Simulation summary

| formula | symmetry | case | method | remark | surface energy [J/m2] |
|---|---|---|---|---|---|
| (100) YZnSn2 surface | P4/nmm | thickness t = 8.6 Å | r2SCAN+SOC | doubtful: it includes the strain energy of another functional's geometry | 0.90 |
| (001) Pd3AuZn surface | C2/c | thickness t = 6.8 Å | SevenNet-0 (machine-learned potential) | - | 1.15 |
| (100) SrIr2As2 surface | I4/mmm | thickness t = 8.1 Å | DFT (r2SCAN) | - | 0.89 |
| (11-20) NaCuBrI surface | P3m1 | thickness t = 8.7 Å | HISS | doubtful: it includes the strain energy of another functional's geometry | 0.10 |
| (100) EuRh2Ge2 surface | I4/mmm | thickness t = 4.1 Å | hybrid DFT (HSE06) | doubtful: it includes the strain energy of another functional's geometry | 1.44 |
| (10-10) ZrNi2Sn surface | P63/mmc | thickness t = 11.0 Å | r2SCAN+rVV10 | doubtful: it includes the strain energy of another functional's geometry | 2.50 |
| (11-20) Co2Pd3Ni surface | P3m1 | thickness t = 7.9 Å | PET-OMat-S (machine-learned potential) | - | 1.69 |
| Zr5NiZn4 | P4/mmm | (101) surface, 9.6 Å film | hybrid DFT (HSE06) | doubtful: it includes the strain energy of another functional's geometry | 1.80 |
| (110) Y3Pd2Al surface | P4/mmm | thickness t = 7.3 Å | MS-B86bl | doubtful: it includes the strain energy of another functional's geometry | 1.07 |
| (100) SnS surface | I4/m | thickness t = 5.5 Å | hybrid DFT (HSE06) | - | 0.05 |
| Pb4STe3 | C2/m | (100) surface, 14.5 Å film | DFT (PBEsol) | - | 0.47 |
| (101) Rh3BSn surface | P4/mbm | thickness t = 10.2 Å | SevenNet-0 (machine-learned potential) | - | 1.72 |
| (010) Ta5Ru surface | Cmmm | thickness t = 6.8 Å | WC | doubtful: it includes the strain energy of another functional's geometry | 2.96 |
| (110) Pd3CuIn2 surface | P4/mmm | thickness t = 9.2 Å | r2SCAN+SOC | doubtful: it includes the strain energy of another functional's geometry | 0.98 |
| (10-11) HfCo2P2 surface | P-3m1 | thickness t = 13.9 Å | DFT (r2SCAN) | - | 1.60 |
| Ba2Ca2SbBiS | I4mm | (100) surface, 13.0 Å film | rev-vdW-DF2 | doubtful: it includes the strain energy of another functional's geometry | 0.73 |